Simulation summary

Crystal; Space group; Functional; Result
Fe3NiSi; P2_13; r2SCAN; "orbital-resolved DOS at E_F for Fe 3d (eV⁻¹ per Fe atom) 0.78; orbital-resolved DOS at E_F for Ni 3d (eV⁻¹ per Ni atom) 0.63; orbital-resolved DOS at E_F for Si 3p (eV⁻¹ per Si atom) 0.26"
La2PdPt4Sn3; P-4m2; r2SCAN; "orbital-resolved DOS at E_F for La 5d (eV⁻¹ per La atom) 0.73; orbital-resolved DOS at E_F for La 4f (eV⁻¹ per La atom) 0.12; orbital-resolved DOS at E_F for Pd 4d (eV⁻¹ per Pd atom) 0.35; orbital-resolved DOS at E_F for Pt 5d (eV⁻¹ per Pt atom) 0.36; orbital-resolved DOS at E_F for Sn 5s (eV⁻¹ per Sn atom) 0.044; orbital-resolved DOS at E_F for Sn 5p (eV⁻¹ per Sn atom) 0.60"
LaNiPdSi2; I-4m2; r2SCAN; "orbital-resolved DOS at E_F for La 5d (eV⁻¹ per La atom) 0.70; orbital-resolved DOS at E_F for La 4f (eV⁻¹ per La atom) 0.070; orbital-resolved DOS at E_F for Ni 3d (eV⁻¹ per Ni atom) 0.90; orbital-resolved DOS at E_F for Pd 4d (eV⁻¹ per Pd atom) 0.34; orbital-resolved DOS at E_F for Si 3p (eV⁻¹ per Si atom) 0.38"
SeTa; R-3m; r2SCAN+rVV10; "orbital-resolved DOS at E_F for Ta 5d (eV⁻¹ per Ta atom) 0.56; orbital-resolved DOS at E_F for Se 4p (eV⁻¹ per Se atom) 0.095"